When CuZn2InSe4 (I-42m) is calculated with HSE06, the κ_lat (a axis, 300 K, HSE06 BTE) is 7.75 W/m·K, the BTE-calculated LTC along the b axis at 300 K using HSE06 is 7.75 W/m·K, the c-axis lattice thermal conductivity at 300 K from the Boltzmann transport equation with HSE06 is 8.05 W/m·K, the mean free path above which phonons carry half of the heat at 300 K (Boltzmann transport, HSE06) is 116.3 nm, the average isotopically pure lattice thermal conductivity at 300 K (BTE, HSE06) is 7.95 W/m·K and the HSE06-BTE ratio of four-phonon to total scattering for heat-conducting modes at T = 300 K is 14.2 %. When Cu2InGaTe4 (I-4) is calculated with AMSET (on r²SCAN's bands), the μn (photodiode) is 3679.9 cm2/V·s and the mobility μp of holes in the photodiode material is 183.2 cm2/V·s.